When the reaction Rh(CH2CHCH2)3* → Rh(CH2CHCH2)2(CH2CHCH)* + H* on Rh(111) precovered with 5.1 H per nm² (1.57 nm² cell) is calculated with rev-vdW-DF2 (remark: this method missed its lab check on clean surfaces' barriers; any barrier to entering the layer is left out), the apparent activation barrier, referenced to the gas-phase reactant is -0.70 eV.